| Compound | Theory | Drive-in length [nm] | Sheet resistance (R<sub>sh</sub>) [Ω/sq] | Doping abruptness at the junction [nm/decade] | Surface concentration of electrically active dopant [10¹⁹ cm⁻³] |
|---|---|---|---|---|---|
| 30 nm of silicon doped with arsenic to 1×10²¹ cm⁻³ over a background boron concentration of 1×10¹⁸ cm⁻³ following a 0.012 s anneal at 1250 °C with 2 times the interstitial density | VASP (LDA) | 4.89 | 178 | 0.637 | 25.1 |
| junction formed from 20 nm of Si containing 7.5×10²⁰ P atoms/cm³ over 1×10¹⁸ B atoms/cm³ by a drive-in of 0.0018 s at 1250 °C with the interstitial density multiplied by 0.6 | VASP (r2SCAN) with the Fermi model | 8.52 | 214 | 0.808 | 32.4 |